BiZrO4 in P-1, holes
functional: r²SCAN + spin-orbit coupling
remark: The undoped crystal's own electrons and holes change the coefficient by 10 μV/K or more up to 10¹⁸ per cm³ at 900 K, and the second set's often at heavier doping and lower temperature too. Those values hang on the gap, and on giving electrons and holes the same relaxation time. r2SCAN usually makes a gap too narrow. HSE06 gives these bands a gap of 2.26 eV
Seebeck coefficient at 900 K and a carrier concentration of 1e+18 cm⁻³: 756 uV/K
Seebeck coefficient at 900 K and a carrier concentration of 1e+19 cm⁻³: 598 uV/K
Seebeck coefficient at 900 K and a carrier concentration of 1e+20 cm⁻³: 399 uV/K
Seebeck coefficient at 900 K and a carrier concentration of 1e+21 cm⁻³: 200 uV/K

Ga2P3O9F3 in #176, electron carriers
functional: r²SCAN + spin-orbit coupling
Seebeck coefficient at 900 K and a carrier concentration of 1e+18 cm⁻³: -561 uV/K
Seebeck coefficient at 900 K and a carrier concentration of 1e+19 cm⁻³: -364 uV/K
Seebeck coefficient at 900 K and a carrier concentration of 1e+20 cm⁻³: -178 uV/K